First-principles data

* NH₄PO₃-II: r2SCAN r2SCAN-calculated gap in the absence of spin-orbit effects 6.18 eV
* V₂F₇ (space group C2/c, monoclinic): r2SCAN+U TN 20 K, molecular-field ordering temperature 35 K, asymptotic Curie temperature 10 K, magnon band width 23 meV, maximum spin-wave velocity 2.8 km s⁻¹, spin-wave velocity along the slowest direction 1.2 km s⁻¹